First-principles data

With HSE06 on r2SCAN geometries, we obtain for a Ga atom (bonded to 4 O at 1.81 to 1.90 Å) in low-density amorphous structure of InGaZnO4 at 5.53 grams per cubic centimetre (defect-free, melt-quenched sample 8) (remark: such values missed their lab check; a learned potential made the glass) a C_Q(⁷¹Ga) of 19.5 MHz.